polar α-In$_2$Se$_3$-type monolayer Ga$_2$S$_3$ carrying a H-WTe$_2$ monolayer on top, 1×1 on 1×1 cells, the polar layer strained to fit, the polar layer's dipole away from H-WTe2, which lies on its sixfold side; r2SCAN+rVV10 (remark: not checked against measurements); valence band offset (H-WTe2's edge minus the polar layer's): 2.010 eV; valence band edge of H-WTe2 relative to the vacuum below the polar layer: -3.440 eV; conduction band offset (H-WTe2's edge minus the polar layer's): 1.034 eV; conduction band edge of H-WTe2 relative to the vacuum below the polar layer: -2.249 eV